First-principles data

r²SCAN predicts that Ti$_6$C$_2$O$_2$N in C2/m has a mean net atomic charge of Ti from Bader analysis of 1.51 e, a mean net atomic charge of C from Bader analysis of -2.08 e, a mean net atomic charge of O from Bader analysis of -1.49 e and a mean net atomic charge of N from Bader analysis of -1.87 e.